Relaxed structures from a DFT study of Mg on B's site next to a vacancy of N in BN (F-43m)

They can include metastable forms, forms that only their symmetry keeps from distorting, and reference structures, such as a clean host or a free molecule. Many lattices were held, and may come from another functional. Learned potentials proposed many of the starting structures, and made any amorphous part.

A supercell with the defect (107 B, 1 Mg and 107 N atoms, charge -2), relaxed in r2SCAN:
215
Lattice="0 10.8294 0 -10.8294 0 0 0 0 10.8294" pbc="T T T"
B -10.826 0.003 0
B -1.802 1.809 0.001
B -3.608 3.619 0.009
B -9.023 5.414 0.003
B -5.415 5.414 0.01
B -1.805 5.412 0.008
B -7.219 7.219 0.01
B -3.614 7.209 0.019
B 0 7.22 0
B -5.421 9.019 0.012
B -7.227 10.825 -0.001
N -9.921 0.905 0.9
N -6.326 0.908 0.896
N -2.706 0.908 0.901
N -8.124 2.711 0.899
N -4.516 2.718 0.899
N -0.897 2.714 0.903
N -9.924 4.513 0.903
N -6.319 4.516 0.907
N -2.705 4.526 0.916
N -8.12 6.317 0.909
N -4.511 6.318 0.924
N -0.898 6.316 0.905
N -9.921 8.121 0.899
N -6.318 8.121 0.92
N -2.704 8.12 0.909
N -8.13 9.928 0.901
N -4.515 9.927 0.908
N -0.897 9.927 0.9
B -9.021 0.004 1.798
B -5.421 0.007 1.802
B -1.806 0.003 1.802
B -10.827 1.808 1.799
B -7.222 1.81 1.799
B -3.616 1.815 1.795
B -9.023 3.613 1.804
B -5.415 3.62 1.804
B -1.805 3.618 1.802
B -10.826 5.416 1.805
B -7.215 5.422 1.812
B -3.607 5.433 1.822
B -9.017 7.223 1.808
B -5.404 7.233 1.83
B -1.798 7.223 1.807
B -10.817 9.025 1.793
B -7.216 9.032 1.812
B -3.604 9.033 1.816
N -8.132 0.911 2.696
N -4.524 0.928 2.678
N -0.895 0.912 2.694
N -9.927 2.713 2.704
N -6.326 2.724 2.697
N -2.708 2.729 2.689
N -8.12 4.519 2.707
N -4.511 4.534 2.708
N -0.898 4.515 2.706
N -9.918 6.316 2.706
N -6.311 6.329 2.719
N -2.696 6.34 2.73
N -8.117 8.125 2.712
N -4.495 8.142 2.735
N -0.875 8.116 2.684
N -9.912 9.93 2.693
N -6.326 9.938 2.702
N -2.698 9.929 2.701
B -10.808 0.006 3.59
B -7.226 0.014 3.601
B -3.641 0.016 3.605
B -9.026 1.811 3.607
B -5.428 1.82 3.595
B -1.814 1.823 3.589
B -7.219 3.621 3.609
B -3.614 3.629 3.599
B 0 3.611 3.61
B -9.017 5.418 3.612
B -5.404 5.44 3.623
B -1.798 5.417 3.613
B -10.816 7.215 3.605
B -7.203 7.237 3.627
B -9.015 9.029 3.609
B -1.754 9.023 3.577
B -3.591 7.273 3.663
B -5.38 9.068 3.657
N -2.719 0.949 4.445
N -9.927 0.907 4.506
N -6.36 0.93 4.481
N -8.131 2.719 4.506
N -4.521 2.748 4.476
N -0.905 2.712 4.505
N -9.921 4.509 4.511
N -6.318 4.529 4.511
N -2.704 4.519 4.51
N -8.117 6.322 4.515
N -4.495 6.344 4.532
N -0.876 6.295 4.506
N -9.917 8.117 4.507
N -6.305 8.14 4.53
N -2.582 8.153 4.542
N -8.124 9.932 4.511
N -0.854 9.927 4.454
N -4.538 10.016 4.482
B -1.886 10.772 5.255
B -9.025 0.001 5.413
B -5.412 0.036 5.382
B -7.228 1.815 5.405
B -3.646 1.83 5.386
B -0.028 1.786 5.409
B -9.029 3.606 5.413
B -5.421 3.623 5.409
B -1.81 3.608 5.416
B -10.818 5.404 5.415
B -7.217 5.422 5.422
B -3.604 5.426 5.422
B -9.016 7.22 5.419
B -1.755 7.188 5.412
B -10.817 9.018 5.407
B -7.202 9.037 5.427
B -5.381 7.266 5.459
B -2.865 9.23 5.613
N -4.605 1.016 6.201
N -8.129 0.903 6.313
N -0.952 0.867 6.297
N -9.938 2.698 6.313
N -6.342 2.733 6.311
N -2.712 2.716 6.313
N -8.13 4.511 6.318
N -4.515 4.518 6.318
N -0.897 4.51 6.317
N -9.913 6.303 6.32
N -6.328 6.31 6.328
N -2.699 6.311 6.319
N -8.125 8.12 6.322
N -0.856 8.065 6.316
N -9.934 9.921 6.311
N -6.317 9.932 6.322
N -4.543 8.088 6.407
Mg -3.399 10.61 7.001
B -9.035 1.795 7.213
B -5.409 1.804 7.184
B -1.808 1.808 7.241
B -10.826 3.61 7.222
B -7.227 3.609 7.215
B -3.612 3.606 7.218
B -9.022 5.408 7.223
B -5.422 5.412 7.227
B -1.806 5.413 7.222
B -10.809 7.201 7.226
B -7.226 7.21 7.233
B -3.643 7.215 7.235
B -1.889 8.867 7.16
B -9.026 9.023 7.22
B -7.208 10.824 7.214
B -0.048 10.808 7.197
B -5.413 8.99 7.255
N -9.946 0.892 8.111
N -6.314 0.896 8.116
N -8.129 2.701 8.12
N -4.511 2.71 8.119
N -0.881 2.728 8.121
N -9.921 4.51 8.124
N -6.326 4.506 8.128
N -2.706 4.511 8.127
N -8.132 6.306 8.131
N -4.525 6.287 8.148
N -0.896 6.304 8.131
N -9.927 8.116 8.126
N -8.129 9.923 8.123
N -0.953 9.907 8.087
N -2.61 1.002 8.222
N -6.361 8.09 8.15
N -2.72 8.055 8.168
N -4.606 9.81 8.235
B -1.808 0.022 9.027
B -7.214 1.793 9.013
B -3.588 1.804 9.023
B 0 1.803 9.022
B -9.024 3.604 9.023
B -5.413 3.602 9.021
B -1.802 3.612 9.029
B -10.828 5.41 9.027
B -7.223 5.409 9.03
B -3.616 5.405 9.034
B -9.027 7.217 9.031
B -5.428 7.205 9.04
B -1.815 7.199 9.042
B -7.228 9.015 9.034
B -3.647 8.996 9.049
B -0.028 9.019 9.005
B -9.035 10.824 9.014
B -5.409 10.794 9.023
N -8.129 0.9 9.921
N -4.511 0.9 9.929
N -0.881 0.901 9.947
N -9.924 2.707 9.927
N -6.32 2.704 9.924
N -8.124 4.508 9.931
N -4.516 4.509 9.938
N -0.897 4.513 9.933
N -9.927 6.314 9.932
N -6.326 6.307 9.944
N -2.708 6.299 9.948
N -8.131 8.116 9.939
N -0.906 8.115 9.931
N -9.938 9.923 9.917
N -2.712 9.923 9.936
N -2.705 2.732 9.951
N -4.522 8.086 9.968
N -6.342 9.921 9.953
B -3.612 -0.001 10.825
B -9.023 1.804 10.823
B -5.413 1.801 10.821
B -10.828 3.609 10.828
B -7.218 3.608 10.827
B -9.029 9.023 10.825
B -1.81 9.027 10.827
